{"formula": "amorphous 1:2:1 indium-gallium-zinc oxide", "case": "O atom (bonded to 1 In and 2 Ga at 1.88 to 2.11 Å), defect-free, quenched sample 2", "xc": "LAK on r2SCAN geometries", "remark": "such values missed their lab check; a learned potential made the glass", "¹⁷O NMR quadrupolar coupling parameter C_Q [MHz]": 3.96}
{"formula": "amorphous oxide of In and Zn in the atomic ratio 1:1", "case": "O atom (bonded to 1 In and 3 Zn; 2.77 Å from the defect) at interstitial H (charge -1; as H on metal; nearest metals Zn at 1.7 Å, Zn at 1.8 Å, In at 2.8 Å, Zn at 2.9 Å and Zn at 3.1 Å)", "xc": "HSE06 on r2SCAN geometries", "remark": "such values missed their lab check; a learned potential made the glass; usually not the lowest form at this charge", "¹⁷O NMR quadrupolar coupling parameter C_Q [MHz]": -2.45}
{"formula": "amorphous 3:1:2 indium-gallium-zinc oxide", "case": "O atom (bonded to 3 In and 1 Ga at 1.99 to 2.36 Å), defect-free, quenched sample 6", "xc": "LAK on r2SCAN geometries", "remark": "such values missed their lab check; a learned potential made the glass", "¹⁷O NMR quadrupolar coupling parameter C_Q [MHz]": -3.14}
{"formula": "amorphous oxide of In and Ga in the atomic ratio 1:1", "case": "O atom (bonded to 3 Ga; 2.64 Å from the defect) at interstitial H (charge +1; as a hydroxyl; nearest metals Ga at 2.5 Å, Ga at 2.7 Å, In at 2.7 Å, In at 2.7 Å and Ga at 2.8 Å)", "xc": "r²SCAN", "remark": "such values missed their lab check; a learned potential made the glass", "¹⁷O NMR quadrupolar coupling parameter C_Q [MHz]": 5.93, "quadrupole asymmetry parameter η": 0.31}
{"formula": "a-InGaZnO₄ at a low density of 5.53 g/cm³", "case": "O atom (bonded to 3 Ga; 2.60 Å from the defect) at interstitial H (charge -1; as a hydroxyl; nearest metals Zn at 2.5 Å, Ga at 2.6 Å, In at 2.7 Å, Zn at 2.8 Å and Ga at 3.0 Å)", "xc": "LAK on r2SCAN geometries", "remark": "such values missed their lab check; a learned potential made the glass; the structure isn't a minimum in HSE06; metals trap two of the electrons, and in HSE06 such forms are almost never as stable as charge +1; includes a lasting rearrangement of the glass", "¹⁷O NMR quadrupolar coupling parameter C_Q [MHz]": 4.24}
{"formula": "a-Ga₂O₃", "case": "O atom (bonded to 3 Ga; 2.56 Å from the defect) at an O vacancy holding two H (charge +2; as one H on metal and a hydroxyl; the missing O was bonded to 3 Ga; nearest metals Ga at 1.8 Å, Ga at 1.9 Å, Ga at 2.2 Å, Ga at 2.8 Å and Ga at 2.9 Å)", "xc": "LAK on r2SCAN geometries", "remark": "such values missed their lab check; a learned potential made the glass", "¹⁷O NMR quadrupolar coupling parameter C_Q [MHz]": 4.50}
{"formula": "amorphous In-Ga-Zn oxide (In:Ga:Zn = 2:1:3)", "case": "O atom (bonded to 2 In and 1 Zn; to 3 In and 1 Zn without the defect; 2.92 Å from the defect) at an O vacancy holding one H (charge -1; as H on metal; the missing O was bonded to 2 In and 2 Zn; nearest metals Zn at 1.9 Å, In at 1.9 Å, Zn at 2.3 Å, In at 2.6 Å and Zn at 3.7 Å)", "xc": "HSE06 on r2SCAN geometries", "remark": "such values missed their lab check; a learned potential made the glass; it may ionize in a larger cell; metals trap two of the electrons, and in HSE06 such forms are almost never as stable as charge +1", "¹⁷O NMR quadrupolar coupling parameter C_Q [MHz]": -4.49}
{"formula": "amorphous 2:1:2 indium-gallium-zinc oxide", "case": "O atom (bonded to 2 In and 2 Zn; 2.93 Å from the defect) at interstitial H (charge +1; as a hydroxyl; nearest metals In at 2.5 Å, In at 2.7 Å, In at 2.8 Å, Zn at 2.8 Å and In at 2.9 Å)", "xc": "r²SCAN", "remark": "such values missed their lab check; a learned potential made the glass; includes a lasting rearrangement of the glass; the sign means little, as η is near 1", "¹⁷O NMR quadrupolar coupling parameter C_Q [MHz]": 3.18, "quadrupole asymmetry parameter η": 0.99}
{"formula": "amorphous 1:1:4 indium-gallium-zinc oxide", "case": "O atom (bonded to 2 In and 2 Zn; 2.72 Å from the defect) at an O vacancy holding two H (charge +2; as one H on metal and a hydroxyl; the missing O was bonded to 1 In and 3 Zn; nearest metals Zn at 1.9 Å, Zn at 2.0 Å, Zn at 2.4 Å, In at 2.6 Å and Ga at 3.1 Å)", "xc": "LAK on r2SCAN geometries", "remark": "such values missed their lab check; a learned potential made the glass", "¹⁷O NMR quadrupolar coupling parameter C_Q [MHz]": 2.08}
{"formula": "amorphous 1:3:2 indium-gallium-zinc oxide", "case": "O atom (bonded to 2 In and 1 Zn at 2.05 to 2.22 Å), defect-free, quenched sample 7", "xc": "r²SCAN", "remark": "such values missed their lab check; a learned potential made the glass", "¹⁷O NMR quadrupolar coupling parameter C_Q [MHz]": 5.32, "quadrupole asymmetry parameter η": 0.59}
{"formula": "amorphous 2:1:1 indium-gallium-zinc oxide", "case": "O atom (bonded to 3 In at 2.07 to 2.15 Å), defect-free, quenched sample 1", "xc": "LAK on r2SCAN geometries", "remark": "such values missed their lab check; a learned potential made the glass; the sign means little, as η is near 1", "¹⁷O NMR quadrupolar coupling parameter C_Q [MHz]": -4.76}
{"formula": "amorphous 2:3:1 indium-gallium-zinc oxide", "case": "O atom (bonded to 1 In, 2 Ga and 1 Zn; to 1 In, 1 Ga and 1 Zn without the defect; 3.50 Å from the defect) at an O vacancy holding one H (charge +1; as H on metal; the missing O was bonded to 1 In, 2 Ga and 1 Zn; nearest metals Ga at 2.0 Å, Ga at 2.2 Å, Zn at 2.2 Å, In at 2.6 Å and Ga at 2.9 Å)", "xc": "LAK on r2SCAN geometries", "remark": "such values missed their lab check; a learned potential made the glass; includes a lasting rearrangement of the glass; the sign means little, as η is near 1", "¹⁷O NMR quadrupolar coupling parameter C_Q [MHz]": -2.50}